Simulation summary

Formula  Symmetry  System  Functional  Remark  Result
β-Si3N4(0001) with 6.0 NH2 and 6.0 NH per nm²  -  Si atom (in C3H9Si; bonded to 3 C, and to N of the surface) of the adsorbed product of the step N-H* + SiMe3Cl → N-SiMe3* + HCl, coverage 0.67 per nm²  r2SCAN on r2SCAN+rVV10 geometries  the product may have lower forms  Bader charge of Si (ground state) 2.89 e; Bader charge of Si (with the core hole, counting its charge) 2.20 e; adsorbate's gain of Bader electrons with the core hole (which overstates the charge transfer) 0.30
reaction AlH(CH3)2* + RhCl3* → AlH(CH3)2Cl* + RhCl2* on the Al/Rh-terminated RhAl(110) surface  -  -  rev-vdW-DF2  this method missed its lab check; a bond is so stretched that an adsorbate may be little more than its pieces; the saddle is only one stage's, and another may be higher; DFT didn't follow the whole path  activation barrier from the separately adsorbed reactants 0.14 eV
GaP  F-43m  Y on Ga's site at the intrinsic stacking fault on (111), charge 0  PBEsol on rescaled r2SCAN geometries (VASP)  not checked against measurements  segregation energy (on the site nearest the fault plane, negative if bound) -0.179 eV
aniline adsorbed on Si0.5Ge0.5(100)-(2×1), with one Cl on each dimer atom  -  molecular adsorbate, areal density 0.82 nm⁻²  r2SCAN+rVV10  not checked against measurements; one random arrangement of the alloy  adsorption energy (negative if bound) -0.46 eV
aluminum nitride  -  complex of substitutional B on the Al site and substitutional O on the N site, charge +1, atom: O with 3 Al at 1.83 to 1.84 Å, part of the defect  PBEsol ΔSCF on r2SCAN geometries  such values missed their lab check  core-level O 1s binding-energy shift (relative to O on N's site at charge +1) -1.15 eV
surface step SiCl2I2(ads) → SiCl2I(ads) + I(ads) on CsCl-structured RuSi(110) with mixed Ru/Si termination  -  -  optB88-vdW//rev-vdW-DF2  the same calculation in rev-vdW-DF2 missed its lab check; it probably has a faster way to split  activation barrier from the adsorbed reactant 0.10 eV; energy of the transition state relative to the gas-phase reactant -0.99 eV
(La, Al) co-substituted perovskite SrTiO3 (1 La on Sr sites and 1 Al on Ti sites per 4 formula units)  -  lowest-energy configuration found, (111) film coherently strained to SrRuO3, space group P1  DFT (PBEsol)  not checked against measurements; for one orientation of the dopants  strain energy relative to the stress-free cell 13.3 meV per formula unit; mean in-plane stress (positive if tensile) 3.5 GPa; imposed biaxial strain (positive if tensile) 1.04 %
isolated system of one neutral strontium atom and one neutral tellurium atom  -  lowest-energy state found, separate α and β spatial orbitals  scalar-relativistic r2SCAN  -  net number of unpaired spins (0.8 Å apart) 2; net number of unpaired spins (0.9 Å apart) 2; net number of unpaired spins (1 Å apart) 2; net number of unpaired spins (1.1 Å apart) 2; net number of unpaired spins (1.2 Å apart) 2; net number of unpaired spins (1.3 Å apart) 2
low-density amorphous structure of InGaZnO4 at 5.24 grams per cubic centimetre  -  O atom (bonded to 2 In and 2 Zn; 3.61 Å from the defect) at an O vacancy holding two H (charge +2; as one H on metal and a hydroxyl; the missing O was bonded to 2 Ga and 2 Zn; nearest metals Ga at 1.8 Å, Ga at 1.9 Å, Zn at 2.6 Å, Zn at 3.4 Å and Zn at 3.6 Å)  HSE06 on r2SCAN geometries  such values missed their lab check; a learned potential made the glass; includes a lasting rearrangement of the glass  quadrupole coupling C_Q of ¹⁷O -3.07 MHz
1-dimethylamino-2-methyl-2-propanol adsorbed on α-cristobalite SiO2(101) with 4.9 single silanols per nm²  -  molecular adsorbate, areal density 0.61 nm⁻²  r2SCAN+rVV10  this method missed its lab check  adsorption energy (negative if bound) -1.33 eV
HfCp2Me2 adsorbed on bare Cu(111)  -  molecular adsorbate, areal density 1.14 nm⁻²  r2SCAN+rVV10  -  net Bader charge on the adsorbate 0.04 e; work function change on adsorption -1.06 eV
polar orthorhombic (Pca21) ZrO2 with Zn on 3.12% of the cation sites and compensating vacancies on 1.56% of the O sites  -  (001) film at 0% biaxial strain, one quasi-random Zr31ZnO63 cell  r2SCAN+rVV10  not checked against measurements  mean static permittivity (at fixed strain) 25.1; static permittivity normal to the film (at fixed strain) 27.8; mean optical permittivity 5.01; static permittivity along the long axis a (at fixed strain) 21.1; static permittivity along b (at fixed strain) 26.4; static permittivity along the polar axis c (at fixed strain) 27.8